Crystal, Symmetry, System, Functional, Remark, Result, measured
t-ZrO2, -, "(100) facet, 7.2 Å film", DFT (PBE), -, EA 2.6 eV, ZrO2 (phase not stated): electron affinity 2.07 eV
PtNiSi2, "Pmn21, no. 31", "(100) facet, 3.5 Å film", DFT (PBE), -, WF 4.5 eV, -
Ni2CuAl, "Pmm2, no. 25", "(110) facet, 6.2 Å film", DFT (PBE), doubtful: it includes the strain energy of another functional's geometry, specific surface energy 1.4 J/m^2, -
ZrTa2Ga9, "C2/m, no. 12", -, WC, -, density of states within about 0.4 eV of the Fermi energy 0.218 states/eV per atom, -
W2MoO9, Cmmm, -, DFT (PBE), -, mean atomic volume 15 Å3/atom, -
LiSrN, "P42/mmc, no. 131", -, vdW-DF-C09, -, mean atomic volume 18 Å3/atom, -
Ga3PAs2, "P3m1, no. 156", "neutral As self-interstitial, 36-atom cell, from the pure elements", MS2, doubtful: it includes the strain energy of another functional's geometry, formation energy 2.8 eV, -
Hf5Al2C3, "R-3m, no. 166", -, DFT (PBEsol), -, formation energy from the elements -0.8 eV per atom, -
rutile VO2, -, "(001) facet, 4.2 Å film", DFT-LDA, -, density of states within about 0.2 eV of the Fermi energy 0.396 states/eV per atom; electron spin polarization in an energy window around EF 81.38 %; highest spin magnetic moment among all atomic sites 0.653 μ_B, -
AlInGa2O6, Cm, -, DFT (PBE), -, mean atomic volume 12 Å3/atom, -
Ag2S, Cmcm, "(010) surface, 13.9 Å film", DFT (r2SCAN), -, mean nearest-neighbour distance 2.422 Å; film thickness t from the outermost nuclear positions 13.74 Å; closest atom–atom distance 2.380 Å, -
ordered KBr0.5Cl0.5, "P4/mmm, no. 123", "neutral Cl antisite on the Br site, 32-atom cell, from the pure elements", MACE-MPA-0 (machine-learned potential), -, formation energy -0.4 eV, -
ZrSiN2O, "Cc, no. 9", -, HSE06@PBE, -, calculated band gap 4.9 eV, -
CoAl2, "I4/mmm, no. 139", -, EAM (force field), doubtful: it relaxed to a cell whose proportions differ from the given one's by over 8%; without LO-TO splitting, top zone-centre optical mode 285 1/cm, -
In4Te2SeS, Cm, "sheet, 1 layer", PBEsol+D3, doubtful, ionization potential (IP) 5.0 eV, -
MgCd2Zn2O5, "R3m, no. 160", "Ga replacing Cd (site 1 of 2), 1 in 6", DFT (PBE), -, a-axis lattice constant 3.383 Å; cell parameter along the c axis 41.97 Å; mean distance between the dopant and its 4 nearest neighbours 1.896 Å; ΔV_atom/V_atom -1.585 %, -